Calculations on (2,4-dimethylpentadienyl)(ethylcyclopentadienyl)ruthenium adsorbed on 4H-SiC(0001), with one OH on each top Si atom (coverage 1.02 × 10¹⁴ cm⁻², molecular state) with r2SCAN+rVV10 (remark: an idealized termination) yield a minimum nonbonded H(ads)···O(surf) distance of 2.39 Å and a largest Ru-C bond length change, adsorbed minus free molecule of -0.026 Å. With r2SCAN+rVV10, we obtain for GeMe4 adsorbed on hydroxylated α-Al2O3(0001), with 15.3 bridging OH per nm² (coverage 0.73 × 10¹⁴ cm⁻², molecular state) a minimum nonbonded H(ads)···O(surf) distance of 2.37 Å. Calculations on SiHMe3 adsorbed on amorphous SiO2 with 4.1 Si-CH3 per nm² (coverage 0.69 × 10¹⁴ cm⁻², molecular state) with r2SCAN+rVV10 (remark: one small patch, and a learned potential made the glass) yield a minimum nonbonded H(ads)···O(surf) distance of 2.40 Å.